DFT results

Task: estimate the optB88-vdW//r²SCAN+rVV10 result for Si2H6 adsorbed on amorphous Si2N2O with 1.7 NH2, 3.4 OH and 3.4 NH per nm² (1.18 nm² cell) (remark: not checked against measurements; one patch of a glass that a learned potential made; the slab has a lower form).
Answer: adsorption energy of the intact molecule, negative when bound -0.57 eV

Q: What does ωB97X-D3(BJ) give for the reactant complex of the gas-phase insertion MoH2Cp2 + SiH2 → MoH(SiH3)Cp2 (S = 0)?
A: The S_rel (298 K, 1 bar, separated reactants as zero) is -151.7 J/(mol K) and the sum of Hirshfeld atomic charges Σq over the fragment from reactant 1 is 0.37 e.

Q: What does optB88-vdW//PBE0-D3(BJ) give for the gas-phase reaction CH2CHCHCCCH2 → CH2CHCCCCH2 + H?
A: The ΔHr(T = 298 K) is 356.8 kJ/mol.

Q: What does r²SCAN+rVV10 give for a parallel bilayer of WSi2N4 on MoSi2N4 sliding from AbBcBbA BcCaCcB to AbBcBbA CaAbAaC stacking (stacking written from the bottom layer up, anion sites capitalized, lattice mismatch fully accommodated by strain) (remark: not checked against measurements)?
A: The sliding barrier (out of AbBcBbA CaAbAaC stacking) is 12.61 meV per unit cell, the sliding barrier per area (out of AbBcBbA CaAbAaC stacking) is 1.740 meV/Å², the sliding barrier (out of AbBcBbA BcCaCcB stacking) is 12.58 meV per unit cell and the peak interlayer shear stress (out of AbBcBbA CaAbAaC stacking) is 521 MPa.

Task: estimate the r²SCAN + spin-orbit coupling result for fluorite-type AuGa2 (remark: not checked against measurements).
Answer: squared intraband plasma frequency in energy units, ħ²ω_p² 53.0 eV²

Task: estimate the HSE06 on r²SCAN geometries result for a Zn atom (bonded to 4 O; 2.99 Å from the defect) at interstitial H (charge -1; as a hydroxyl; nearest metals Zn at 2.3 Å, Zn at 2.5 Å, In at 2.8 Å, In at 2.8 Å and Zn at 2.9 Å) in amorphous In-Ga-Zn oxide (In:Ga:Zn = 3:1:2) (remark: such values missed their lab check; a learned potential made the glass; it may ionize in a larger cell; metals trap two of the electrons, and in HSE06 such forms are almost never as stable as charge +1).
Answer: electric quadrupole interaction constant C_Q(⁶⁷Zn) -9.8 MHz

Task: estimate the RPBE on r²SCAN geometries result for vacancy-mediated migration of Co in Si2 W1 (I4/mmm, no. 139) (replacing tungsten, with a tungsten-site vacancy as its partner) (remark: the same calculation in r2SCAN missed its lab check; may not be converged with the cell's size; an upper bound).
Answer: Q at fixed vacancy concentration 5.94 eV

Q: What does scalar-relativistic r²SCAN give for the isolated neutral Se–Ba diatomic system (positive sign corresponds to δ+ on Ba, lowest electronic state obtained)?
A: The dipole moment with the atoms 0.7 Å apart is 0.14 D, the dipole moment with the atoms 0.8 Å apart is 1.01 D, the dipole moment with the atoms 0.9 Å apart is 1.87 D, the dipole moment with the atoms 1 Å apart is 2.39 D, the dipole moment with the atoms 1.1 Å apart is 2.42 D and the dipole moment with the atoms 1.2 Å apart is 2.28 D.

Task: estimate the B2GP-PLYP-D3(BJ)//ωB97X-D3(BJ) result for the gas-phase ion-pair formation e⁻ + Zn(OiPr)2 → Zn(OiPr)⁻ + OiPr⁺ (rearranged) + e⁻ (remark: not checked against measurements).
Answer: thermodynamic energy threshold E_thr at 0 K 7.63 eV

Q: What does DFT-PBEsol give for amorphous Rh65O35 (melt-quenched) (remark: a learned potential made the glass)?
A: The dens. is 9.77 g cm⁻³.

Q: What does binary-encounter-Bethe (BEB) theory on Hartree-Fock orbitals with an ωB97M-V threshold give for gaseous ZrCl4(thf) (name: tetrachloro(tetrahydrofuran)zirconium) (remark: not checked against measurements; Hartree-Fock's electronic state may differ from DFT's)?
A: The k_ion (Maxwellian electrons, kBT = 2 eV) is 3.6e-16 m³/s, the k_ion (Maxwellian electrons, kBT = 3 eV) is 3.8e-15 m³/s, the k_ion (Maxwellian electrons, kBT = 5 eV) is 2.9e-14 m³/s and the k_ion (Maxwellian electrons, kBT = 10 eV) is 1.7e-13 m³/s.

Q: What does r²SCAN+rVV10 with PBEsol's Born charges and ε∞ give for Ca-substituted perovskite SrTiO3 (4 Ca on Sr sites per 8 formula units) (one quasi-random cell, (001) film at -1% biaxial strain, space group Pm, pseudocubic axes a ≤ b, single domain at 0 K and fixed strain) (remark: this method missed its lab check; the perovskite cell's tilts and polarity may come from its cation order; for one orientation of the dopants; seems to include a switch that may be irreversible; the cell is polar, so this may be a frozen ferroelectric's response; omits the quantum motion that keeps real SrTiO3 non-polar)?
A: The out-of-plane εr between E = −1 and +1 MV/cm is 334, the field-induced polarization perpendicular to the film at 1 MV/cm, for the stiffer field polarity is 5.16 μC/cm2 and the volumetric energy storage density (ESD) at 1 MV/cm across the film thickness in the stiffer bias polarity is 2.42 J/cm³.

Q: What does harmonic transition-state theory on rev-vdW-DF2 give for the dissociation of adsorbed Al(N(CH3)2)3 into adsorbed Al(N(CH3)2)2 and N(CH3)2 on Al/Ni-terminated NiAl(110) (remark: this method missed its lab check on barriers)?
A: The log10 of the forward rate constant in s⁻¹ at 200 °C is 6.1, the log10 of the forward rate constant in s⁻¹ at 300 °C is 7.3, the log10 of the forward rate constant in s⁻¹ at 400 °C is 8.2, the log10 of the reverse reaction rate per site in s⁻¹ at unit coverages and 300 °C is 10.2 and the log10 of the fraction of gas-phase collisions with the surface that lead to reaction at 300 °C is 0.0.

Q: What does PBE0-D3(BJ)/SMD//B3LYP-D4 give for the aqueous cleavage of the Si-Si bond of Si(SiH3)2(OH)-SiH3 (a cluster model of silicon) by HF2⁻ (4 further explicit waters, etchant at 1 mol/L, associative path) (remark: this method missed its lab check; the change with temperature is unreliable)?
A: The lg(k/s⁻¹) per bond from Eyring theory at 80 °C and c(etchant) = 1 mol/L is -0.1.

Task: estimate the DFT-PBEsol result for interstitial N in diamond cubic Si (Fd-3m) (charge +1) (remark: from a small supercell, whose images affect the defect strongly; rough, as an atom is too loosely held to be harmonic).
Answer: N–Si stretching force constant for the nearest Si atom 21.2 eV/Å² and radial force constant kr between N and each of the 2nd to 3rd closest neighbouring Si atoms 12.9 eV/Å²

Task: estimate the HSE06 on r²SCAN geometries result for an O atom (bonded to 1 In and 3 Zn at 1.94 to 2.15 Å) in amorphous ternary oxide containing indium and zinc in a mole ratio of 1 to 3 (sample 4, generated by quenching, no defect introduced) (remark: such values missed their lab check; a learned potential made the glass).
Answer: ¹⁷O quadrupole coupling constant (C_Q) -2.64 MHz